Calculated properties

PBEsol + Kubo-Greenwood gives random substitution of aluminum by ruthenium in RuAl (Pm-3m) (6.1 per 100 lattice sites, or 12% of the Al sites, begun with parallel moments, atoms at rest, averaged over directions, two spin channels in parallel) (remark: spin mixing could raise it) a residual (zero-temperature) resistivity of 46.9 uOhm cm and a concentration-normalised residual resistivity of the defects of 7.6 μΩ cm per % of sites.

optB88-vdW//rev-vdW-DF2 gives MoO2Br2* → MoO2Br* + Br* on Mo(110) precovered with 3.6 C2H5/nm² (1.12 nm² cell) (remark: the same calculation in rev-vdW-DF2 missed its lab check on clean surfaces' barriers; the saddle has no imaginary mode on a rigid slab; the layer rearranges into a higher form than its reference, and a lower one may exist) an Ea,app (from the gas-phase reactant) of -4.49 eV and a difference in gas-referenced transition-state energy between the covered and clean surfaces (covered − clean) of 0.63 eV.

LAK on r2SCAN geometries gives an In atom (bonded to 5 O; 3.87 Å from the defect) at interstitial H (charge -1; as H on metal; nearest metals Zn at 1.6 Å, Ga at 1.7 Å, Ga at 3.2 Å, Ga at 3.5 Å and Zn at 3.6 Å) in amorphous In-Ga-Zn-O (In:Ga:Zn = 2:3:1) (remark: such values missed their lab check, which had only other elements; a learned potential made the glass; usually not the lowest form at this charge) a quadrupole coupling constant C_Q of ¹¹⁵In of 131 MHz.

r2SCAN on HSE06 geometries predicts that the Hf_C defect in cubic diamond (C) (charge +1, spin 1/2, about Cs symmetry, nucleus: Hf with 12 C at 1.89 to 2.66 Å, part of the defect, 1.89 Å from the atom with the most spin) (remark: hardly checked against measurements for such a metal; the orbital term is left out, and may be large; the isotropic part lacks core polarization) has an isotropic hyperfine coupling constant of ¹⁷⁷Hf of -35.8 MHz and an axial part (A∥ − A_iso)/2 of the ¹⁷⁷Hf hyperfine tensor of 25.8 MHz.

HSE06 hybrid DFT gives the C_i defect in monoclinic ZrO2 (net spin 0 μB at charge 0 and 1 μB at charge -1, in a metastable form at charge 0) (remark: one charge is never the lowest (negative U); the host also self-traps holes; such energies were too low in their lab check) a vertical emission energy for radiative hole capture at charge state -1 of 2.20 eV and a vertical excitation energy from the VBM to the defect level, initial charge state 0 of 5.14 eV.

HSE06-D3(BJ)//r2SCAN+rVV10 gives the etch step (*Ge)2(*GeH)GeH + Br(g) → (*Ge)2(*GeH)Ge• + HBr(g) (Br• taking H) on H-terminated Ge(100)-(2×1) (one H per dimer atom) (1.28 nm² cell) (remark: this method missed its lab check on barriers; no saddle was found; semilocal DFT tends to lower or remove radicals' barriers; the barrier from the intact adsorbed state is unknown; the path is probably at a poor site) a max(E_later − E_earlier) over all pairs of states on the reaction pathway, desorption included of 0.34 eV.

harmonic transition-state theory on RPBE//rev-vdW-DF2 gives the reaction Ta(NH)I3* + H* → Ta(NH)I2* + HI* on N-terminated ε-TaN(10-11) (remark: the barrier may be far too high, as the path may not begin at the reactant's lowest pose) a log10(k_rev/s⁻¹) at 300 °C, per site at unit coverages of -5.0.

r2SCAN meta-GGA predicts that CdS (F-43m) (in tension along [100], other stresses relaxed) (remark: past the first instability in r2SCAN) has a ρv² of the slowest elastic wave at 25% elongation of -0.5 GPa, a ρv² of the slowest elastic wave at 27.5% elongation of -1.0 GPa, a ρv² of the slowest elastic wave at 30% elongation of -1.4 GPa and a ρv² of the slowest elastic wave at 45% elongation of -15.6 GPa.

ωB97X-D3(BJ) gives the product complex of the gas-phase protolysis Sc(Me-amd)Cp2 + CH3OH → Sc(CH3O)Cp2 + HMe-amd (singlet; HMe-amd: N,N'-dimethylacetamidine, Me-amd: N,N'-dimethylacetamidinate) a H-N bond distance (bond that forms during the reaction) of 1.03 Å and a H–N Mayer BO (bond made in the reaction) of 0.88.

RPBE ΔSCF on r2SCAN+rVV10 geometries predicts that an O atom (in CH2O; bonded to H and C; donating an H bond to O) of reacted HCOOH (split into CH2O (on W) and O (on W)) on W(110) with half a monolayer of O adsorbed at three-fold hollows in a (2×1) pattern (coverage 0.88 per nm²) (remark: its lab check passed, but had no case like this; other products may be lower) has an O 1s binding energy (referenced to the Fermi level, calibrated to one measured line) of 532.18 eV.

HISS predicts that Si on Hf's site near the interface of monoclinic HfO2(001) on amorphous SiO2 (3.9 Å into the monoclinic HfO2 from interface 1, at a site bonded to 7 O) (remark: one site in one model; includes a wider rearrangement of the stack; involves a charge at which the stack's own anions bond to each other; the same calculation in HSE06 missed its lab check) has a Hubbard U of the defect level, U_eff, with q = +1 as the middle charge state of -0.32 eV.

ωB97X-D3(BJ) predicts that the transition state of the gas-phase silylation Rh(Me-amd)(CO)2 + Si2H6 → Rh(SiH3)(CO)2 + SiH3N(C(CH3)(NCH3))(CH3) (singlet path, step 2 of 2; Me-amd: N,N'-dimethylacetamidinate) has an imaginary-mode wavenumber (magnitude) of 207 cm⁻¹, a bond length d_Rh–Si of the additional bond between the two reacting species of 2.57 Å, a Mayer bond order of the additional Rh–Si bond between the two reactants of 0.41 and a Hirshfeld group charge Q of the atoms originating from the first reactant of 0.17 e.

RPBE//rev-vdW-DF2 gives the reaction Al(CH3)3* → Al(CH3)2* + CH3* on Rh(211) precovered with 7.5 CH3 per nm² (1.07 nm² cell) (remark: an adsorbed state may be short-lived; it may split as it lands; the layer rearranges into a higher form than its reference, and a lower one may exist; the reactant is unbound in this method, so this means little) a transition-state energy relative to the adsorbed reactant of 2.65 eV.

r2SCAN with semicore states predicts that an O atom (bonded to 3 In and 1 Zn at 2.09 to 2.30 Å) in amorphous In-Ga-Zn-O (In:Ga:Zn = 3:1:1) (defect-free, quenched sample 7) (remark: such values missed their lab check; a learned potential made the glass) has a NQCC C_Q for ¹⁷O of -2.35 MHz.

r2SCAN-D4/SMD//B3LYP-D4 predicts that the aqueous cleavage of the Ge-Ge bond of Ge(OH)2-Ge on an edge of a ten-atom cage cut from germanium and capped with H, as on a (100) face (a cluster model of germanium) by OH⁻ (3 further explicit waters, etchant at 1 mol/L, associative path) (remark: this method missed its lab check) has a Gibbs free energy of the reactant complex relative to the separated reactants at 25 °C of -2.2 kJ/mol, a Gibbs energy of activation Δ‡G for TS1 measured from the isolated reactants (formation of the Ge-O bond, 25 °C) of 32.0 kJ/mol, a Gibbs free energy at 25 °C of adduct intermediate Int1 referenced to the infinitely separated reactants of 26.3 kJ/mol, a free energy of the Ge–Ge cleavage transition state TS2 at 25 °C relative to the reactants at infinite separation of 50.1 kJ/mol, a ΔG(IM2) relative to isolated reactants (bond cleaved, new group on central atom, T = 25 °C) of 24.3 kJ/mol and a G(TS3, H transfer) − G(isolated reactants) at 25 °C of 58.5 kJ/mol.

r2SCAN ΔSCF on r2SCAN+rVV10 geometries gives a surface Hf atom (bonded to 4 O and 2 H, and to Si of the adsorbate; 0.8 Å below the adsorbate-free surface's top heavy atom) beside intact adsorbed Si2H6 on bare monoclinic HfO2(001) (coverage 0.95 per nm²) (remark: its lab check passed, but had no case like this; the surface is metastable, as it has a lower form; at best metastable, as a reacted form is lower; a bond of the surface opens; less sure for a transition metal in a compound) a Hf 4f7/2 chemical shift referenced to the substrate's own Hf 4f7/2 line of -0.18 eV, an initial-state term of ΔEB(Hf 4f7/2) relative to the substrate line of -0.21 eV and a final-state term of ΔEB(Hf 4f7/2) relative to the substrate peak of 0.03 eV.

HISS predicts that an Al vacancy near the interface of SiO2 on the polar faces of Al0.25Ga0.75N (0.6 Å into the Al0.25Ga0.75N from interface 1, the metal face, (0001), of Al0.25Ga0.75N against SiO2, at a site bonded to 3 N + 1 O) (remark: one site in one model; the same calculation in HSE06 missed its lab check) has a defect transition level (-1/-2) above EV of Al0.25Ga0.75N of 2.56 eV and a defect transition level (-2/-3) above EV of Al0.25Ga0.75N of 3.39 eV.

PBEsol on HSE06 geometries predicts that the Va_P–Zn_Ga pair in 3C-GaP (charge +1, spin 1/2, about C3v symmetry, nucleus: P with 4 Ga at 2.32 to 2.39 Å, 2.32 Å from the atom with the most spin, mean of 3 alike) (remark: this charge is never the stable one) has a site spin magnetisation (Voronoi-cell integration) of 0.024 electrons.

HSE06 hybrid DFT predicts that the Cu_i–Ga_Si pair in alpha-quartz SiO2 (charge +1, spin 1/2, about C1 symmetry, nucleus: O with 2 Si at 1.63 to 1.66 Å and 1 Cu at 2.37 Å, 2.37 Å from the atom with the most spin) has a ¹⁷O HFC principal value Aii (lowest in magnitude) of -6.85 MHz, a ¹⁷O principal hyperfine coupling constant (middle by magnitude) of -6.93 MHz, a principal component of A(¹⁷O) with the largest absolute value of -18.5 MHz and an A_iso^core(¹⁷O) of 2.59 MHz.

ωB97X-D3(BJ) gives the gas-phase silylation In(CH3)3 + Si2Cl6 → In(SiCl3)(CH3)2 + SiCl3CH3 a TS entropy at 298 K and 1 bar relative to separated reactants (singlet pathway, step 1 of 2) of -211.6 J/(mol K) and a ZPE(TS) − ΣZPE(separated reactants) for step 1 of 2 on the singlet path of 8.6 kJ/mol.

r2SCAN meta-GGA predicts that an O atom (bonded to 4 In; 2.47 Å from the defect) at an O vacancy with one H 2.3 Å away (charge -1; as H on metal; the missing O was bonded to 3 In; the metals nearest to the vacant site are In at 1.3 Å, In at 2.0 Å, In at 2.5 Å, In at 3.7 Å and In at 3.8 Å) in amorphous ternary oxide containing indium and gallium in a mole ratio of 3 to 1 (remark: not checked against measurements; a learned potential made the glass; the structure isn't a minimum in HSE06; it may ionize in a larger cell; metals trap two of the electrons, and in HSE06 such forms are almost never as stable as charge +1; without the cell's charged background, about 0.2 eV higher per unit of positive charge; with the core hole its sign may differ) has an initial-state ΔBE(O 1s) vs. the O mean in the defect-free film of -0.19 eV and an O 1s BE shift (initial state only, same atom, defective minus pristine) of -0.11 eV.

r2SCAN+rVV10 predicts that a Rh monomer on Os(0001) (remark: this method missed its lab check on metal adatoms) has an adsorption energy referenced to the isolated gas-phase atom (negative if bound) of -5.349 eV.

one-shot HSE06 on r2SCAN+rVV10 orbitals and geometries gives a freestanding (100)-oriented film of rocksalt AlN (Fm-3m, 8 cation layers thick) (2×2 cell, with 2 HF taken up on each face per 32 Å² cell) (remark: not checked against measurements; it may have no barrier to the lower form; only metastable) a surface formation energy (mean of both faces, relative to the crystal and free HF at 0 K) of 0.19 J/m², an E − E(bulk P63mc wurtzite + free HF) at 0 K of 338.4 meV per cation and a total-energy change on adsorption per HF added to the pristine slab (negative if stabilizing) of -1.316 eV.

HSE06 on r2SCAN geometries gives a Ga atom (bonded to 5 O; 2.91 Å from the defect) at an O vacancy (charge 0; the missing O was bonded to 2 In and 1 Zn; nearest metals Zn at 1.3 Å, In at 2.1 Å, In at 2.2 Å, Ga at 2.9 Å and Ga at 3.0 Å) in amorphous In-Ga-Zn oxide (In:Ga:Zn = 2:1:3) (remark: such values missed their lab check; a learned potential made the glass) a quadrupole interaction constant C_Q of the ⁷¹Ga nucleus of 9.9 MHz.

r2SCAN+rVV10 on rescaled rev-vdW-DF2 geometries predicts that the TiSi(210) slab with one Mo atom substituted at the Ti site 0.4 Å below its Si/Ti-terminated surface (axes b < c < a) (remark: the same calculation in rev-vdW-DF2 missed its lab check on pure metals) has a substitution energy of Mo for Ti relative to bulk Mo and bulk Ti of 0.77 eV and an energy change on moving the impurity to this site from an equivalent site 5.1 Å below the surface of -0.19 eV.

r2SCAN meta-GGA gives the H-O pair (interstitial H and O off-centre on a vacant Ni site) in NiSi (Pnma) (MnP type structure, 96-site supercell) (remark: not checked against measurements; may include binding to the vacancy beside O; only an order of magnitude, with no vibrational entropy) a log10 of the equilibrium association constant K = [XY]/([X][Y]) in dilute solution at 100 °C (pair and free-solute concentrations per host atom) of 6.9 and a log10 of the equilibrium association constant K = [XY]/([X][Y]) in dilute solution at 400 °C (pair and free-solute concentrations per host atom) of 4.2.

HSE06 hybrid DFT gives interstitial O near the Ge(001)/HfO2 interface (1.1 Å into the Ge from interface 1, the upper (001) face of Ge against HfO2, bonded to 2 Ge at charge +2, bonded to 1 Ge + 1 Hf at charge -2) (remark: one site in one model; one charge is only metastable; includes a wider rearrangement of the stack; its rebonding leaves an atom further out short of a bond; not converged with the cell's size; its depth differs with its charge; this method missed its lab check) an Et − Ev (0/-2), a-HfO2 of 2.95 eV and a (0/-2) charge transition level below the CBM of amorphous HfO2 of 2.61 eV.

PBEsol on r2SCAN geometries predicts that Ir dissolved in RuTi (Pm-3m) (rich limits set by the pure elements or spontaneous vacancies, ignoring other compounds) (remark: the same calculation in r2SCAN missed its lab check; this route is in doubt) has a Ru-rich equilibrium activation enthalpy of diffusion via V_Ru, with its most stable site as the zero of energy of 7.12 eV, an activation energy for Ti-vacancy-mediated diffusion at equilibrium under Ru-rich conditions, referenced to the most stable site of 6.04 eV, an activation energy for Ru-vacancy-mediated diffusion at equilibrium under Ti-rich conditions, referenced to the most stable site of 5.61 eV and a Ti-rich equilibrium activation enthalpy of diffusion via V_Ti, with its most stable site as the zero of energy of 10.57 eV.

DD-RSH-CAM gives the Mg_In defect in InAl7N8 (Cm) (an ordered alloy) (remark: this method missed its lab check) a (0/+1) thermodynamic transition level above the valence band edge of 0.62 eV and a (0/+1) thermodynamic transition level below the conduction band edge of 4.59 eV.

TASK on r2SCAN+rVV10 geometries gives a shorted capacitor of polar (Pca21) Hf0.5Zr0.5O2 (001) on Ti-ended TiN(111) and under Al(111) (8 cation planes thick, ordered alloy, rock-salt TiN and fcc Al strained to fit the film, abrupt single-domain model, polarization counted from cubic fluorite, polarized away from the top interface) (remark: not checked against measurements; the top electrode is strained by up to 6.9%; an electrode reconstructed; the film became distorted at an interface) an electric field in the film perpendicular to the interfaces (positive in the polarisation direction) of -5.8 MV/cm.

r2SCAN on r2SCAN+rVV10 geometries gives a surface Ta atom (bonded to 2 H and 10 Ta, and to Si of the adsorbate; 0.1 Å above the adsorbate-free surface's top heavy atom) beside reacted SiH4 (split into SiH (on Ta) and 3 × H (on Ta)) on uncovered (110) face of tantalum (coverage 0.81 per nm²) (remark: other products may be lower) a ground-state q_Bader(Ta) of 0.42 e and a Bader atomic charge q(Ta) in the core-hole final state, hole charge counted of -0.27 e.

r2SCAN+rVV10 predicts that one H2O molecule in non-crystalline SnO2 (at one cell's lowest site, centred 1.91 Å from the nearest atom of the undisturbed glass, closest contact H to O 1.34 Å, at rest) (remark: a learned potential made the glass; for the intact gas, which may also react with the glass) has a guest harm. vib. freq. (highest, glass fixed) of 3040 cm⁻¹, a rigid-host harmonic frequency ω of guest mode 2 (in descending order of frequency) of 1910 cm⁻¹, a guest harm. vib. freq. (3rd highest, glass fixed) of 1620 cm⁻¹, a 4th highest harmonic vibrational wavenumber of the guest in the rigid glass of 1260 cm⁻¹, a 5th highest harmonic vibrational wavenumber of the guest in the rigid glass of 1010 cm⁻¹ and a 6th highest harmonic vibrational wavenumber of the guest in the rigid glass of 890 cm⁻¹.